First-principles data

MgCrF6 (R-3); MS-PBEl; net magnetic moment μ: 0.25 μ_B/atom
Tl2SbBi (I-42d); r²SCAN+rVV10; computed VBM–CBM gap: 0.00 eV
hexagonal NbW4TiC6 (P-6m2, #187); revTPSS; N(E) within ~0.4 eV of E_F: 0.435 states/eV per atom; spin polarization around the Fermi energy: 7.88 %; maximum site-projected spin moment: 0.394 μB
TiO (P-62m), +4.5% biaxial strain in the (0001) plane, other dimensions held; DFT-r2SCAN (remark: without LO-TO splitting); ω_max(Γ): 495 cm-1
tetragonal Zn5Cu4 (I4/mmm, #139); DFT-HSE06; volume: 13.2 A^3/atom
triclinic AuSCl (P-1, #2); PET-OMat-S+D3(BJ) (machine-learned potential); volume: 23.6 A^3/atom
triclinic K2I3Cl (P-1, #2); MS0 (remark: doubtful: it includes the strain energy of another functional's geometry); mixing energy relative to KCl2 and KI2 in the C2/m structure: 16.24 meV atom⁻¹
hexagonal IrIn2 (P-62m, #189); SG4; N(E) within ~0.2 eV of E_F: 0.409 states/eV per atom
rhombohedral TaPdS2 (R-3m, #166), fixed VPdS2 cell; DFT-PBEsol; basal-plane ρλ: 14.67 10⁻¹⁶ Ω m²; (ρλ)_c: 43.21 10⁻¹⁶ Ω m²
PtCdAgZn (P4mm); PET-MAD-S 1.6 (machine-learned potential); bulk modulus B: 95 GPa
monoclinic NbVB8 (C2/m, #12), P = 6 GPa; CHGNet 0.3.0 (machine-learned potential) (remark: without LO-TO splitting); ω_max(Γ): 899 cm-1
Cu2InGaSe4 (I-4); DFT-PBEsol; volume: 24.2 A^3/atom
monoclinic Cu2CoCrO4 (C2/m, #12), (001) biaxial strain, ε = +1.2%; DFT-HSE06; computed VBM–CBM gap: 2.56 eV
orthorhombic Cu2HgGeSe2Te2 (Fmm2, #42), (010) biaxial strain, ε = -0.8%; PET-OMAD-S (machine-learned potential) (remark: without LO-TO splitting); ω_max(Γ): 239 cm-1
orthorhombic Re2NiSn3 (Cmmm, #65); DFT-HSE06; computed VBM–CBM gap: 0.00 eV
tetragonal YCuS2 (P-42_1m, #113); r²SCAN+D3(BJ); formation energy per atom: -1.63 eV per atom
Mg2SeTe (P4/mmm); DFT-HSE06; computed minimum direct energy gap: 1.673 eV
L12 PtPd3 (Pm-3m), -1% biaxial strain in the (001) plane; SCAN (remark: doubtful); Fermi velocity averaged over the Fermi surface: 2.690 10⁵ m/s
monoclinic C2BiO3 (C2/m, #12), (100) biaxial strain, ε = -2.4%; MACE-MPA-0+D3(BJ) (machine-learned potential); frequency of the lowest Γ-point optical mode (negative values denote imaginary frequencies): 48.49 cm-1
tetragonal LaPtAs (I4_1md, #109), (110) biaxial strain, ε = +3%; DFT-HSE06 (remark: without LO-TO splitting); ω_max(Γ): 215 cm-1
tetragonal ZnGa6SnN8 (P-42m, #111); PET-OMat-S (machine-learned potential); VRH shear modulus G: 93.76 GPa; Hill Young's modulus E_H: 233.8 GPa; c11: 234.1 GPa; c12: 116.7 GPa; c13: 114.9 GPa; c33: 224.9 GPa
tetragonal Cu2FeBr4 (I-42m, #121); DFT-r2SCAN; max. Γ phonon freq. (computed cell): 240.8 cm-1; maximum site-projected spin moment: 3.466 μB
orthorhombic RuPt (Pmma, #51); DFT-PBEsol; electron-phonon mass enhancement parameter λ: 0.570; electron mean free path at room temperature: 3.335 nm
MgYCu2 (P63/mmc); DFT-r2SCAN; formation energy per atom: -0.21 eV per atom
trigonal Ta2TiWC2 (P3m1, #156); DFT-HSE06; computed VBM–CBM gap: 0.00 eV
ScAuZnAl (F-43m); DFT-HSE06; c44: 58.68 GPa; Poisson's ratio (Hill): 0.346; polycrystalline longitudinal elastic wave velocity v_l: 4.379 km s⁻¹; aggregate shear-wave velocity V_S: 2.125 km s⁻¹; elastic Debye temperature θ_D: 276.2 K
rhombohedral RbReCl6 (R-3, #148), fixed CsReCl6 cell; PET-OMat-S (machine-learned potential) (remark: without LO-TO splitting); ω_max(Γ): 360 cm-1
Cd5Ag (P-6m2); PET-OMAD-S (machine-learned potential) (remark: without LO-TO splitting); ω_max(Γ): 155 cm-1
orthorhombic Pt2InZn (Pmmm, #47); PET-OMAD-S (machine-learned potential); frequency of the lowest Γ-point optical mode (negative values denote imaginary frequencies): 64.60 cm-1
tetragonal OsCuAl (P4/nmm, #129); DFT-PBEsol; bulk modulus B: 202 GPa
trigonal YScCS (P-3m1, #164); BEEF-vdW; N(E) within ~0.2 eV of E_F: 0.039 states/eV per atom
orthorhombic NbTaAl2 (Cmmm, #65); DFT-r2SCAN; formation energy per atom: -0.31 eV per atom